Computed values

Crystal & Case & Functional & Remark & Activation barrier (from the adsorbed state) [eV] \\
\hline
amorphous SiO$_{2}$ with a surface concentration of 1.4 free –OH sites/nm² & etch step (*O)3Si(OH) + HF(g) → (*O)3SiF + H2O(g) (HF replacing OH), at the Si atom initially coordinated to four O atoms at 1.62, 1.64, 1.64 and 1.66 Å, breaking the 1.62 Å bond, 1.45 nm² supercell & rev-vdW-DF2//r2SCAN+rVV10 & r2SCAN+rVV10 missed its lab check on barriers; one patch of a glass that a learned potential made; one site of one small amorphous model; other bonds change too; the surface is metastable, as it has a lower form & 1.15 \\